Relaxed structures from a DFT study of these cases:
- a Si vacancy with added 3 H near the interface of HfO2/SiO2 on Si(001)
- a Si vacancy near the interface of HfO2/SiO2 on Si(001)

They can include metastable forms and reference structures, such as a clean host or a free molecule. Learned potentials proposed many of the starting structures, and made any amorphous part.

A periodic cell (H7Hf33O130Si121, charge +1), relaxed in r2SCAN:
291
Lattice="10.8885 0 0 0 10.8885 0 1.0762 -0.3654 37.9438" pbc="T T T"
O 2.869 2.752 0.143
O 8.336 8.129 0.197
Si 9.479 9.284 0.227
Si 4.05 3.876 0.25
Si 2.024 7.062 0.338
Si 1.607 1.75 0.39
Si 4.126 9.404 0.382
Si 7.533 1.814 0.528
Si 7.218 6.983 0.466
Si 9.208 3.597 0.569
Si 0.264 8.165 1.515
Si 2.851 0.07 1.587
Si 5.699 2.801 1.621
Si 8.506 0.039 1.688
Si 3.05 5.483 1.696
Si 5.653 8.214 1.72
Si 0.119 2.785 1.834
Si 8.332 5.397 1.773
Si 4.3 1.398 2.94
Si 1.584 4.178 3.041
Si 9.809 6.811 2.964
Si 1.552 9.548 2.967
Si 7.058 9.591 3.016
Si 6.944 4.121 3.129
Si 4.36 6.825 3.101
Si 9.802 1.313 3.168
Si 2.959 2.757 4.347
Si 8.428 8.183 4.345
Si 5.656 0.051 4.36
Si 8.365 2.723 4.417
Si 0.237 5.51 4.417
Si 2.932 8.212 4.367
Si 0.278 -0.036 4.468
Si 5.664 5.486 4.509
Si 1.638 1.389 5.75
Si 9.748 4.111 5.739
Si 4.309 9.57 5.734
Si 7.008 1.378 5.766
Si 4.273 4.102 5.778
Si 1.588 6.867 5.761
Si 7.076 6.856 5.777
Si 9.76 9.512 5.772
Si 2.973 0.037 7.143
Si 8.393 0.01 7.107
Si 0.238 2.745 7.082
Si 5.658 2.747 7.12
Si 2.932 5.495 7.117
Si 8.412 5.466 7.14
Si 5.687 8.223 7.111
Si 0.226 8.18 7.155
Si 9.787 1.364 8.442
Si 1.556 4.136 8.446
Si 4.331 1.403 8.505
Si 7.03 4.09 8.475
Si 4.322 6.846 8.461
Si 9.753 6.827 8.518
Si 1.597 9.548 8.49
Si 7.049 9.567 8.496
Si 8.42 2.712 9.802
Si 2.925 2.797 9.788
Si 5.676 5.48 9.818
Si 11.099 -0.012 9.855
Si 5.711 0.053 9.864
Si 11.113 5.467 9.867
Si 2.98 8.206 9.855
Si 8.383 8.188 9.881
Si 1.612 1.389 11.106
Si 4.224 4.217 11.147
Si 7.17 1.313 11.22
Si 9.729 4.08 11.176
Si 7.003 6.819 11.222
Si 1.581 6.862 11.202
Si 4.388 9.557 11.203
Si 9.732 9.529 11.281
H 4.995 3.336 12.045
H 6.511 2.304 12.117
Si 3.058 0.124 12.456
Si 11.08 2.656 12.454
Si 8.353 5.445 12.558
Si 2.933 5.544 12.582
Si 5.689 8.178 12.641
Si 11.134 8.186 12.606
Si 8.353 -0.07 12.718
Si 1.569 4.033 13.714
H 5.42 2.12 13.764
Si 1.708 9.633 13.759
Si 9.783 1.321 13.931
Si 9.766 6.781 13.953
Si 4.226 6.917 14.024
Si 7.143 4.194 14.123
Si 4.291 1.22 14.169
Si 6.992 9.461 14.182
Si 2.613 2.516 15.139
Si 11.005 5.169 15.115
Si 0.551 0.185 15.187
Si 8.803 2.973 15.258
Si 5.789 5.768 15.332
Si 3.253 8.726 15.27
Si 5.098 10.282 15.393
Si 8.245 7.818 15.463
O 1.505 1.426 15.65
O 9.98 4.022 15.747
O 7.057 6.721 15.717
H 0.916 5.827 16.171
O 3.007 3.382 16.446
O 8.211 2.18 16.551
O 11.184 10.216 16.558
O 5.073 5.428 16.741
O 2.434 8.582 16.707
H 5.418 10.618 16.809
O 8.885 8.076 16.952
Si 1.254 9.341 17.561
O 6.462 3.562 17.841
Si 7.842 2.728 18.037
Si 2.569 3.397 18.008
O 10.014 5.912 17.974
O 1.05 3.99 18.13
Si 5.302 4.65 18.143
Si 9.752 7.495 18.216
O 11.18 8.253 18.259
O 9.198 3.488 18.537
O 2.67 1.898 18.574
O 3.822 4.213 18.669
Si 10.477 4.511 18.68
O 1.964 10.264 18.678
O 7.392 1.526 18.988
O 5.958 5.57 19.295
Si 2.058 0.757 19.533
O 8.958 7.727 19.633
O 11.442 1.271 19.884
O 6.644 10.078 19.982
O 10.696 4.797 20.239
Si 7.508 0.551 20.263
O 9.11 0.275 20.408
Si 6.378 5.197 20.823
O 2.922 0.575 20.876
Si 10.369 1.04 21.048
O 7.816 4.531 21.088
Si 9.175 7.998 21.228
Hf 5.979 8.815 21.328
O 5.268 4.165 21.435
O 6.373 6.675 21.51
O 10.359 8.956 21.554
O 7.071 1.208 21.66
O 3.236 5.762 21.659
O 10.019 2.429 21.884
Hf 9.696 4.472 21.85
O 4.127 8.236 21.866
O 9.301 6.593 22.086
O 1.531 7.699 22.144
O 7.844 8.59 22.06
O 2.841 3.143 22.163
Si 3.873 4.371 22.193
O 11.007 0.281 22.332
Si 2.996 7.191 22.364
O 5.36 10.296 22.581
Hf 3.141 1.037 22.794
O 11.279 4.822 23.148
Hf 0.672 9.236 23.114
Hf 7.567 6.655 23.343
O 2.56 9.959 23.285
Hf 6.564 0.855 23.548
O 4.892 1.971 23.588
O 1.573 1.815 23.724
O 3.823 4.608 23.848
O 6.456 5.022 23.814
Hf 10.419 1.542 23.957
O 8.395 1.996 24.003
O 8.846 4.875 23.951
O 3.331 7.217 24.04
O 5.861 7.632 24.032
Hf 4.415 9.204 24.13
Hf 1.83 3.831 24.173
Hf 10.417 6.04 24.736
O 11.448 7.834 24.653
O 10.618 10.606 24.73
O 8.719 7.465 24.791
O 6.204 10.153 24.894
O 3.7 0.342 25.048
Hf 7.487 3.617 25.009
Hf 5.023 5.933 24.979
O 10.986 3.077 25.254
O 6.569 1.678 25.55
O 1.366 5.485 25.467
Hf 4.529 2.209 25.722
O 2.702 3.014 25.895
O 5.572 4.02 25.923
Hf 2.14 7.323 26.005
O 3.7 8.778 26.029
O 6.686 6.278 26.315
O 3.745 6.031 26.503
O 8.586 9.777 26.522
O 9.776 6 26.609
Hf 6.801 -0.241 26.76
O 1.439 0.782 26.845
Hf 8.282 7.595 26.785
Hf 10.505 10.427 26.784
O 7.981 3.764 26.901
O 1.263 9.125 26.862
Hf 3.003 10.481 26.899
O 9.909 1.46 27.028
Hf 0.923 2.721 27.153
O 4.675 0.893 27.347
O 6.483 8.815 27.553
Hf 6.494 4.922 27.886
O 9.958 7.95 28.018
O 1.927 6.907 28.065
O 7.252 1.136 28.191
O 10.375 3.918 28.2
O 2.227 3.796 28.315
Hf 8.861 2.501 28.37
O 4.891 3.668 28.444
Hf 3.362 5.478 28.485
O 8.007 6.178 28.545
Hf 9.94 5.86 28.745
O 5.209 6.391 28.843
O 2.756 9.723 28.857
O 10.605 10.339 28.869
Hf 11.709 8.518 28.968
Hf 5.583 1.884 29.196
O 0.913 1.872 29.344
O 7.284 3.476 29.398
Hf 5.755 8.329 29.383
O 5.392 10.483 29.649
O 3.716 1.509 29.896
O 11.054 6.944 30.11
Hf 2.345 2.974 30.194
O 9.263 1.886 30.268
O 2.893 5.119 30.375
O 7.371 8.21 30.364
Hf 3.589 10.364 30.51
Hf 10.886 0.496 30.576
O 9.525 4.67 30.737
O 4.39 8.472 30.883
O 0.917 9.369 30.877
O 5.843 2.501 31.231
Hf 7.916 3.249 31.383
O 1.932 0.864 31.602
O 1.046 3.694 31.648
Si 7.7 8.414 31.931
Si 10.568 4.51 31.951
O 3.494 3.387 32.065
O 7.064 4.933 32.071
Hf 11.154 7.871 32.12
O 9.162 7.855 32.202
O 9.871 0.097 32.271
O 2.385 7.217 32.252
O 7.447 9.962 32.305
Hf 2.504 5.191 32.446
Si 4.821 2.602 32.501
O 7.801 1.718 32.632
O 11.225 5.821 32.617
O 3.201 9.843 32.693
O 6.491 7.598 32.752
Si 8.398 0.254 32.91
O 4.249 1.125 32.89
O 4.715 5.949 32.941
Hf 4.048 7.959 32.942
Si 2.736 0.48 32.985
O 9.755 3.598 33.061
Si 6.365 5.945 33.083
O 5.437 3.32 33.834
O 11.199 8.722 33.917
O 1.919 0.783 34.312
O 2.423 5.203 34.415
O 8.255 0.07 34.538
O 7.179 5.843 34.5
Si 9.976 3.446 34.714
O 3.407 7.628 34.81
O 11.501 2.891 35.068
O 9.254 7.475 35.24
O 3.483 2.549 35.332
O 8.786 2.519 35.26
O 9.633 4.919 35.278
Si 10.754 8.143 35.342
Si 1.95 1.967 35.426
Si 5.109 2.805 35.355
Si 2.435 6.462 35.422
Si 7.806 1.249 35.541
O 6.194 1.58 35.525
Si 8.481 6.067 35.453
O 11.82 6.992 35.74
O 5.439 3.821 36.597
O 10.803 9.238 36.582
O 1.862 1.283 36.901
O 2.874 5.895 36.891
O 8.155 0.784 37.046
O 7.865 6.005 36.963
H 5.852 9.61 37.117
H 10.787 3.671 37.197
O 4.119 7.901 37.865

A periodic cell (H7Hf33O130Si121, net moment 1 μB), relaxed in r2SCAN:
291
Lattice="10.8885 0 0 0 10.8885 0 1.0762 -0.3654 37.9438" pbc="T T T"
O 2.85 2.73 0.119
O 8.314 8.11 0.174
Si 9.459 9.265 0.24
Si 4.03 3.854 0.263
Si 1.589 1.732 0.396
Si 2.001 7.044 0.352
Si 4.101 9.383 0.391
Si 7.51 1.794 0.542
Si 7.197 6.968 0.474
Si 9.18 3.575 0.579
Si 0.239 8.143 1.516
Si 2.824 0.048 1.587
Si 5.671 2.775 1.621
Si 8.482 0.017 1.69
Si 3.026 5.46 1.697
Si 5.629 8.192 1.719
Si 0.098 2.762 1.832
Si 8.305 5.38 1.773
Si 4.27 1.376 2.948
Si 1.558 4.157 3.047
Si 9.782 6.791 2.972
Si 1.526 9.527 2.971
Si 7.032 9.57 3.022
Si 6.919 4.094 3.128
Si 4.338 6.801 3.105
Si 9.78 1.29 3.171
Si 2.926 2.735 4.349
Si 8.401 8.161 4.344
Si 5.627 0.026 4.357
Si 8.339 2.699 4.412
Si 0.209 5.487 4.418
Si 2.905 8.186 4.361
Si 5.639 5.456 4.504
Si 0.253 10.83 4.468
Si 9.719 4.087 5.743
Si 4.279 9.544 5.731
Si 1.604 1.368 5.758
Si 6.98 1.355 5.764
Si 4.244 4.076 5.781
Si 1.562 6.844 5.762
Si 7.052 6.823 5.77
Si 9.733 9.491 5.774
Si 2.946 0.015 7.135
Si 8.362 -0.014 7.098
Si 5.632 2.724 7.116
Si 11.086 2.721 7.09
Si 8.386 5.446 7.14
Si 2.9 5.467 7.115
Si 5.653 8.18 7.089
Si 11.089 8.155 7.151
Si 4.309 1.374 8.501
Si 9.727 1.352 8.456
Si 1.525 4.111 8.452
Si 6.994 4.076 8.476
Si 4.286 6.822 8.458
Si 9.735 6.801 8.524
Si 1.567 9.53 8.484
Si 7.025 9.509 8.463
Si 5.686 -0.025 9.812
Si 11.063 -0.024 9.833
Si 8.356 2.7 9.821
Si 2.911 2.778 9.782
Si 5.65 5.471 9.817
Si 2.939 8.179 9.846
Si 11.08 5.436 9.878
Si 8.364 8.166 9.877
Si 1.572 1.378 11.083
Si 4.191 4.213 11.146
Si 7.089 1.245 11.187
Si 9.674 4.067 11.198
Si 1.544 6.845 11.211
Si 6.984 6.802 11.227
Si 4.356 9.522 11.189
Si 9.712 9.524 11.273
H 6.193 2.055 12.034
H 4.955 3.343 12.062
Si 3.002 0.093 12.41
Si 11.067 2.655 12.44
Si 8.323 5.433 12.589
Si 2.929 5.56 12.582
Si 5.684 8.177 12.634
Si 11.093 8.172 12.608
Si 8.348 -0.048 12.697
H 6.178 3.183 13.662
Si 1.553 4.046 13.696
Si 1.684 9.611 13.752
Si 9.787 1.332 13.937
Si 4.266 1.225 14.028
Si 9.72 6.783 13.958
Si 4.258 6.902 14.042
Si 7.111 4.2 14.222
Si 7.013 9.486 14.151
Si 2.634 2.534 15.081
Si 10.996 5.186 15.098
Si 0.57 0.195 15.171
Si 3.275 8.738 15.235
Si 8.817 2.981 15.276
Si 5.099 10.337 15.3
Si 5.859 5.827 15.382
Si 8.248 7.878 15.481
O 1.542 1.434 15.618
O 9.981 4.047 15.766
O 6.997 6.901 15.85
H 0.914 5.856 16.144
O 3.052 3.362 16.416
O 8.263 2.168 16.584
O 11.224 10.254 16.573
H 5.396 -0.145 16.704
O 2.482 8.621 16.699
O 5.08 5.471 16.768
O 8.947 8.136 16.954
Si 1.298 9.364 17.55
O 6.5 3.592 17.837
Si 7.872 2.749 18.044
Si 2.599 3.395 17.97
O 10.047 5.938 17.981
O 1.082 4 18.111
Si 5.321 4.664 18.137
Si 9.799 7.527 18.204
O 11.234 8.269 18.263
O 2.686 1.902 18.559
O 9.224 3.513 18.556
O 3.846 4.199 18.659
Si 10.513 4.529 18.663
O 1.997 10.266 18.698
O 7.408 1.57 19.022
O 5.965 5.569 19.314
Si 2.085 0.77 19.526
O 9.001 7.749 19.631
O 0.581 1.286 19.889
O 6.667 10.1 19.991
O 10.736 4.805 20.231
Si 7.532 0.572 20.273
O 9.133 0.289 20.417
Si 6.391 5.199 20.831
O 2.948 0.602 20.878
Si 10.396 1.053 21.049
O 7.834 4.546 21.109
Si 9.199 8.008 21.225
Hf 6 8.823 21.32
O 5.287 4.166 21.455
O 6.383 6.679 21.519
O 10.37 8.972 21.577
O 7.098 1.217 21.678
O 3.257 5.773 21.665
Hf 9.728 4.487 21.833
O 10.041 2.439 21.892
O 4.148 8.248 21.881
O 9.326 6.603 22.087
O 1.55 7.711 22.149
O 7.86 8.591 22.055
O 2.85 3.158 22.175
Si 3.888 4.381 22.201
O 11.037 0.296 22.334
Si 3.015 7.201 22.369
O 5.389 10.297 22.585
Hf 3.154 1.05 22.793
Hf 0.692 9.248 23.121
O 11.296 4.832 23.152
Hf 7.585 6.655 23.337
O 2.582 9.971 23.288
Hf 6.58 0.861 23.556
O 4.906 1.976 23.594
O 1.591 1.824 23.735
O 6.472 5.027 23.822
O 3.837 4.618 23.857
Hf 10.435 1.553 23.954
O 8.412 2.001 24.014
O 8.863 4.883 23.954
O 3.346 7.224 24.046
O 5.88 7.634 24.042
Hf 4.435 9.209 24.129
Hf 1.846 3.84 24.179
Hf 10.43 6.049 24.738
O 11.463 7.843 24.658
O 10.631 10.615 24.73
O 8.731 7.47 24.792
O 6.219 10.157 24.901
Hf 7.506 3.624 25.012
Hf 5.041 5.94 24.985
O 3.717 0.349 25.058
O 10.999 3.085 25.258
O 1.379 5.493 25.473
O 6.584 1.683 25.557
Hf 4.543 2.214 25.728
O 2.717 3.021 25.902
O 5.589 4.026 25.928
Hf 2.155 7.33 26.009
O 3.714 8.785 26.032
O 6.699 6.284 26.324
O 3.759 6.036 26.507
O 8.6 9.782 26.527
O 9.787 6.006 26.61
Hf 6.815 -0.236 26.766
O 1.452 0.786 26.845
Hf 8.295 7.598 26.787
Hf 10.519 10.432 26.786
O 7.995 3.769 26.906
O 1.277 9.13 26.866
Hf 3.017 10.485 26.904
O 9.921 1.464 27.032
Hf 0.934 2.724 27.157
O 4.69 0.896 27.354
O 6.492 8.821 27.558
Hf 6.505 4.924 27.89
O 9.968 7.953 28.022
O 1.943 6.915 28.069
O 7.265 1.14 28.197
O 10.387 3.923 28.202
O 2.236 3.799 28.317
Hf 8.873 2.505 28.377
O 4.9 3.671 28.445
Hf 3.373 5.479 28.489
O 8.018 6.18 28.548
Hf 9.95 5.862 28.75
O 5.219 6.393 28.846
O 2.766 9.731 28.864
O 10.615 10.343 28.869
Hf 0.829 8.521 28.974
Hf 5.593 1.887 29.202
O 0.919 1.874 29.341
O 7.293 3.478 29.401
Hf 5.758 8.332 29.386
O 5.405 10.49 29.657
O 3.722 1.514 29.893
O 11.066 6.943 30.11
Hf 2.35 2.976 30.196
O 9.274 1.891 30.271
O 2.902 5.118 30.376
O 7.373 8.204 30.364
Hf 3.601 10.37 30.517
Hf 10.893 0.497 30.58
O 9.528 4.675 30.735
O 4.396 8.476 30.885
O 0.913 9.369 30.881
O 5.843 2.509 31.233
Hf 7.921 3.252 31.391
O 1.935 0.865 31.598
O 1.046 3.696 31.646
Si 7.702 8.407 31.933
Si 10.568 4.511 31.952
O 3.492 3.384 32.066
O 7.062 4.935 32.066
Hf 11.155 7.873 32.132
O 9.163 7.847 32.196
O 9.871 0.096 32.268
O 2.385 7.218 32.251
O 7.452 9.956 32.3
Si 4.821 2.602 32.506
Hf 2.505 5.19 32.452
O 7.798 1.711 32.62
O 11.226 5.82 32.618
O 3.198 9.841 32.692
O 6.491 7.595 32.752
Si 8.398 0.25 32.91
O 4.25 1.118 32.875
O 4.713 5.948 32.936
Si 2.735 0.479 32.986
Hf 4.045 7.957 32.952
O 9.747 3.597 33.054
Si 6.363 5.942 33.084
O 5.432 3.317 33.838
O 11.185 8.724 33.921
O 1.91 0.779 34.305
O 2.425 5.2 34.413
O 8.249 0.066 34.533
O 7.172 5.835 34.497
Si 9.968 3.44 34.715
O 3.401 7.619 34.809
O 11.494 2.885 35.054
O 8.773 2.512 35.243
O 9.243 7.467 35.228
O 3.473 2.539 35.315
O 9.625 4.915 35.27
Si 10.741 8.139 35.35
Si 1.941 1.959 35.429
Si 5.1 2.797 35.364
Si 2.427 6.454 35.431
Si 7.798 1.241 35.544
O 6.184 1.569 35.512
Si 8.471 6.06 35.46
O 11.808 6.981 35.72
O 5.427 3.808 36.603
O 10.793 9.225 36.588
O 1.848 1.27 36.894
O 2.855 5.883 36.893
O 8.149 0.776 37.041
O 7.85 5.992 36.96
H 5.827 9.588 37.124
H 10.745 3.634 37.196
O 4.095 7.882 37.86

A periodic cell (H7Hf33O130Si121, net moment 1 μB), relaxed in r2SCAN:
291
Lattice="10.8885 0 0 0 10.8885 0 1.0762 -0.3654 37.9438" pbc="T T T"
O 2.867 2.739 0.119
O 8.33 8.119 0.174
Si 9.474 9.276 0.238
Si 4.047 3.865 0.261
Si 1.606 1.741 0.398
Si 2.018 7.056 0.352
Si 4.119 9.394 0.391
Si 7.528 1.806 0.541
Si 7.214 6.978 0.475
Si 9.2 3.587 0.578
Si 0.258 8.157 1.515
Si 2.845 0.059 1.588
Si 5.692 2.791 1.621
Si 8.501 0.029 1.69
Si 3.045 5.473 1.696
Si 5.648 8.205 1.72
Si 0.117 2.775 1.833
Si 8.325 5.392 1.772
Si 4.294 1.389 2.946
Si 1.579 4.169 3.048
Si 9.803 6.803 2.971
Si 1.546 9.539 2.973
Si 7.052 9.583 3.022
Si 6.941 4.109 3.131
Si 4.357 6.813 3.106
Si 9.8 1.303 3.171
Si 2.953 2.749 4.347
Si 8.423 8.175 4.343
Si 5.65 0.041 4.359
Si 8.362 2.713 4.415
Si 0.232 5.502 4.418
Si 2.927 8.199 4.364
Si 0.276 -0.044 4.469
Si 5.661 5.473 4.506
Si 9.745 4.101 5.745
Si 4.301 9.56 5.734
Si 1.633 1.383 5.755
Si 7.004 1.369 5.766
Si 4.268 4.091 5.782
Si 7.074 6.842 5.773
Si 1.584 6.857 5.766
Si 9.756 9.504 5.774
Si 2.967 0.029 7.139
Si 8.391 0.002 7.099
Si 0.238 2.74 7.086
Si 5.654 2.738 7.117
Si 2.927 5.484 7.118
Si 8.407 5.46 7.139
Si 5.679 8.204 7.095
Si 0.222 8.169 7.152
Si 9.775 1.365 8.443
Si 4.33 1.389 8.504
Si 1.561 4.126 8.463
Si 7.02 4.088 8.476
Si 4.312 6.842 8.461
Si 9.754 6.815 8.523
Si 1.589 9.541 8.49
Si 7.048 9.538 8.472
Si 5.708 0.008 9.827
Si 11.092 -0.011 9.842
Si 8.407 2.712 9.795
Si 2.945 2.789 9.801
Si 5.673 5.485 9.816
Si 11.105 5.454 9.875
Si 2.966 8.196 9.854
Si 8.383 8.184 9.874
Si 1.605 1.386 11.101
Si 7.138 1.288 11.174
Si 9.705 4.079 11.189
Si 4.224 4.236 11.163
Si 7.003 6.821 11.223
Si 1.56 6.864 11.214
Si 4.382 9.543 11.199
Si 9.722 9.541 11.275
H 6.337 2.219 11.989
H 5.026 3.426 12.105
Si 3.044 0.111 12.438
Si 11.076 2.654 12.441
Si 8.349 5.451 12.57
Si 2.923 5.557 12.585
Si 5.687 8.175 12.639
Si 11.113 8.199 12.609
Si 8.338 -0.047 12.699
H 5.388 2.088 13.709
Si 1.556 4.036 13.709
Si 1.705 9.63 13.763
Si 9.785 1.32 13.928
Si 9.738 6.801 13.953
Si 4.244 6.897 14.037
Si 4.266 1.211 14.148
Si 7.108 4.198 14.129
Si 6.997 9.482 14.166
Si 2.602 2.517 15.124
Si 10.977 5.176 15.091
Si 0.552 0.188 15.179
Si 8.78 2.968 15.23
Si 5.843 5.793 15.342
Si 3.26 8.71 15.253
Si 5.086 10.279 15.371
Si 8.237 7.86 15.473
O 1.488 1.441 15.66
O 9.932 4.047 15.73
O 7 6.849 15.812
H 0.88 5.826 16.16
O 3.014 3.378 16.437
O 8.208 2.183 16.546
O 11.194 10.225 16.564
O 5.089 5.421 16.738
O 2.445 8.58 16.705
H 5.398 10.624 16.788
O 8.912 8.118 16.957
Si 1.27 9.344 17.549
O 6.465 3.556 17.875
Si 7.851 2.729 18.027
Si 2.574 3.404 17.992
O 10.015 5.928 17.985
O 1.054 3.997 18.126
Si 5.304 4.654 18.135
Si 9.767 7.516 18.209
O 11.2 8.263 18.275
O 9.203 3.495 18.536
O 2.672 1.91 18.578
O 3.823 4.219 18.666
Si 10.481 4.52 18.666
O 1.978 10.265 18.678
O 7.424 1.522 18.988
O 5.952 5.574 19.3
Si 2.065 0.76 19.521
O 8.972 7.74 19.637
O 11.446 1.268 19.883
O 6.653 10.081 19.988
O 10.701 4.794 20.234
Si 7.52 0.554 20.263
O 9.117 0.265 20.436
Si 6.377 5.194 20.819
O 2.924 0.582 20.874
Si 10.382 1.037 21.051
O 7.817 4.535 21.099
Si 9.18 7.998 21.23
Hf 5.986 8.809 21.318
O 5.272 4.161 21.442
O 6.371 6.669 21.516
O 10.354 8.959 21.582
O 7.071 1.215 21.658
O 3.24 5.763 21.664
Hf 9.704 4.472 21.839
O 10.028 2.426 21.891
O 4.134 8.237 21.882
O 9.308 6.591 22.089
O 7.843 8.582 22.062
O 2.839 3.147 22.168
Si 3.875 4.371 22.194
O 1.536 7.702 22.151
O 11.032 0.286 22.335
Si 3 7.191 22.37
O 5.375 10.288 22.58
Hf 3.14 1.038 22.787
Hf 0.679 9.239 23.122
O 11.281 4.821 23.151
Hf 7.57 6.647 23.339
O 2.57 9.961 23.289
Hf 6.568 0.854 23.542
O 4.892 1.965 23.586
O 1.581 1.816 23.734
O 6.459 5.016 23.82
O 3.827 4.606 23.851
Hf 10.425 1.544 23.955
O 8.4 1.992 24.006
O 8.849 4.873 23.956
O 3.333 7.213 24.046
O 5.866 7.624 24.043
Hf 4.424 9.2 24.128
Hf 1.834 3.832 24.175
Hf 10.419 6.04 24.735
O 11.451 7.835 24.66
O 10.622 10.607 24.732
O 8.72 7.462 24.791
O 6.21 10.151 24.894
Hf 7.492 3.614 25.012
Hf 5.028 5.929 24.983
O 3.707 0.34 25.056
O 10.989 3.075 25.258
O 6.572 1.676 25.548
O 1.368 5.485 25.469
Hf 4.531 2.205 25.72
O 2.706 3.014 25.9
O 5.576 4.016 25.93
Hf 2.145 7.322 26.009
O 3.705 8.777 26.031
O 6.689 6.276 26.322
O 3.748 6.028 26.507
O 8.591 9.776 26.524
O 9.779 6 26.61
Hf 6.807 -0.24 26.758
O 1.444 0.779 26.846
Hf 8.286 7.592 26.785
Hf 10.51 10.425 26.787
O 7.985 3.762 26.904
O 1.269 9.124 26.866
Hf 3.009 10.478 26.903
O 9.914 1.457 27.032
Hf 0.928 2.719 27.157
O 4.681 0.894 27.35
O 6.484 8.818 27.554
Hf 6.499 4.92 27.89
O 9.962 7.95 28.019
O 1.934 6.908 28.069
O 7.256 1.137 28.191
O 10.379 3.918 28.2
O 2.23 3.796 28.317
Hf 8.866 2.5 28.375
O 4.894 3.672 28.452
Hf 3.368 5.476 28.491
O 8.012 6.177 28.547
Hf 9.944 5.859 28.749
O 5.213 6.392 28.845
O 2.761 9.724 28.863
O 10.609 10.338 28.871
Hf 0.824 8.517 28.973
Hf 5.587 1.883 29.201
O 0.916 1.871 29.343
O 7.289 3.475 29.4
Hf 5.755 8.332 29.386
O 5.399 10.488 29.655
O 3.718 1.51 29.893
O 11.06 6.94 30.109
Hf 2.347 2.974 30.197
O 9.269 1.886 30.269
O 2.895 5.116 30.377
O 7.371 8.208 30.364
Hf 3.595 10.366 30.516
Hf 10.89 0.494 30.58
O 9.528 4.67 30.735
O 4.393 8.474 30.884
O 0.914 9.366 30.88
O 5.842 2.504 31.232
Hf 7.919 3.249 31.39
O 1.933 0.862 31.6
O 1.045 3.692 31.649
Si 7.702 8.408 31.932
Si 10.567 4.508 31.952
O 3.494 3.384 32.066
O 7.063 4.933 32.068
Hf 11.156 7.871 32.131
O 9.163 7.848 32.195
O 9.871 0.095 32.27
O 2.386 7.215 32.251
O 7.451 9.956 32.303
Si 4.822 2.6 32.506
Hf 2.505 5.188 32.455
O 7.798 1.711 32.622
O 11.226 5.818 32.617
O 3.198 9.84 32.692
O 6.492 7.594 32.751
Si 8.398 0.25 32.914
O 4.25 1.117 32.877
O 4.715 5.947 32.939
Si 2.735 0.477 32.987
Hf 4.047 7.956 32.951
O 9.749 3.596 33.056
Si 6.366 5.941 33.086
O 5.436 3.315 33.836
O 11.19 8.724 33.919
O 1.916 0.78 34.309
O 2.427 5.203 34.416
O 8.252 0.068 34.537
O 7.178 5.838 34.498
Si 9.973 3.443 34.717
O 3.404 7.623 34.808
O 11.499 2.886 35.056
O 8.778 2.515 35.246
O 9.25 7.471 35.229
O 3.479 2.544 35.316
O 9.63 4.918 35.27
Si 10.747 8.143 35.35
Si 1.948 1.962 35.431
Si 5.106 2.801 35.364
Si 2.432 6.459 35.433
Si 7.803 1.245 35.548
O 6.19 1.572 35.517
Si 8.478 6.064 35.461
O 11.813 6.985 35.724
O 5.437 3.816 36.599
O 10.802 9.233 36.585
O 1.86 1.276 36.898
O 2.866 5.893 36.895
O 8.159 0.782 37.046
O 7.86 6 36.962
H 5.846 9.599 37.124
H 10.767 3.648 37.196
O 4.114 7.892 37.858
